DFT results

formula; system; method; remark; result
clean TiN(100); "reaction Ru(tmm)(CO)3 → Ru(tmm)(CO)2* + CO* (Ru(tmm)(CO)3 = tricarbonyl(trimethylenemethane)ruthenium) at a full inhibitor layer of phenylphosphonic acid (bound by PhPO3H2 → PC6H6O3* + ½ H2; 4.5 per nm²), supercell area 1.78 nm², p_gas = 10 Pa"; transition-state theory on optB88-vdW//r2SCAN+rVV10; "not checked against measurements; from a constrained structure, not a true saddle; its electronic state is in doubt; with estimated vibrations"; "Arrhenius activation energy of the reaction from the adsorbed state (250 °C) 4.42 eV; log10 of the rate constant of the reaction from the adsorbed state in s⁻¹ (250 °C) -31.3"
a-SiO2 with an OH site density of 4.1 sites/nm²; reaction O-H* + AlH3(NMe3) → O-AlH2(NMe3)* + H2 (AlH3(NMe3) = trihydrido(trimethylamine)aluminium), supercell area 1.45 nm², p_gas = 10 Pa; transition-state theory on optB88-vdW//r2SCAN+rVV10; "r2SCAN+rVV10 missed its lab check on sticking probabilities; one patch of a glass that a learned potential made; the slab has a lower form"; "Arrhenius activation energy of the reaction from the adsorbed state (250 °C) 0.38 eV; log10 of the rate constant of the reaction from the adsorbed state in s⁻¹ (250 °C) 8.1; log10 of the reverse rate constant in s⁻¹ (250 °C) -5.8; log10 of the reaction probability per collision (250 °C) 0.0"
W(110) (clean surface); "reaction CHO2* + H2 → HCOOH + H* at a full inhibitor layer of HCOOH (bound by HCOOH → CHO2* + ½ H2; 7.4 per nm²), supercell area 1.48 nm², p_gas = 10 Pa"; transition-state theory on optB88-vdW//r2SCAN+rVV10; "r2SCAN+rVV10 missed its lab check on layers' densities and losses; a higher saddle may lie on the way"; "Arrhenius activation energy of the reaction from the adsorbed state (250 °C) 0.99 eV; log10 of the rate constant of the reaction from the adsorbed state in s⁻¹ (250 °C) 2.1; log10 of the reverse rate constant in s⁻¹ (250 °C) 12.9; log10 of the reaction probability per collision (250 °C) -16.7"
bare amorphous HfO2; "reaction [C4H9S]* + Ru(tmm)(CO)3 → [C4H9S]Ru(tmm)(CO)2* + CO (Ru(tmm)(CO)3 = tricarbonyl(trimethylenemethane)ruthenium) at a full inhibitor layer of butanethiol (bound by BuSH → C4H9S* + H*; 0.8 per nm²), 1.19 nm² cell, gas at 10 Pa"; transition-state theory on rev-vdW-DF2//r2SCAN+rVV10; "not checked against measurements; an unconfirmed saddle; one patch of a glass that a learned potential made; with estimated vibrations"; "Arrhenius activation energy of the reaction from the adsorbed state (250 °C) 1.72 eV; log10 of the rate constant of the reaction from the adsorbed state in s⁻¹ (250 °C) -3.5; log10 of the reverse rate constant in s⁻¹ (250 °C) 4.2; log10 of the reaction probability per collision (250 °C) -12.1"
bare Ru(0001); "reaction Ru(acac)3 → C15H20O6Ru* + H* (by C-H scission; Ru(acac)3 = tris(acetylacetonato)ruthenium) at a full inhibitor layer of (dimethylamino)trimethylsilane (bound by SiMe3(NMe2) → SiC5H14N* + ½ H2; 1.9 per nm²), 1.57 nm² cell, gas at 10 Pa"; transition-state theory on r2SCAN+rVV10; "not checked against measurements; an unconfirmed saddle; the inhibitors move aside, over an unknown barrier; with estimated vibrations"; "Arrhenius activation energy of the reaction from the adsorbed state (250 °C) 0.64 eV; log10 of the prefactor of the reaction from the adsorbed state in s⁻¹ (250 °C) 9.0; log10 of the rate constant of the reaction from the adsorbed state in s⁻¹ (250 °C) 2.8; log10 of the reverse rate constant in s⁻¹ (250 °C) 4.2; log10 of the reaction probability per collision (250 °C) -9.1"
bare Cu(111); "reaction Ru(tmm)(CO)3 → Ru(tmm)(CO)2* + CO* (Ru(tmm)(CO)3 = tricarbonyl(trimethylenemethane)ruthenium) at a full inhibitor layer of (dimethylamino)dimethyl(octyl)silane (bound by SiMe2(nOct)(NMe2) → SiC12H28N* + ½ H2; 1.3 per nm²), 1.48 nm² cell, gas at 10 Pa"; transition-state theory on rev-vdW-DF2//r2SCAN+rVV10; "not checked against measurements; from a constrained structure, not a true saddle; the inhibitors move aside, over an unknown barrier; the top may be a constrained point on the way into the layer; with estimated vibrations"; "Arrhenius activation energy of the reaction from the adsorbed state (250 °C) 1.16 eV; log10 of the rate constant of the reaction from the adsorbed state in s⁻¹ (250 °C) 0.9; log10 of the reverse rate constant in s⁻¹ (250 °C) 0.3; log10 of the forward rate per site in s⁻¹, ignoring the reverse reaction (250 °C) -8.6"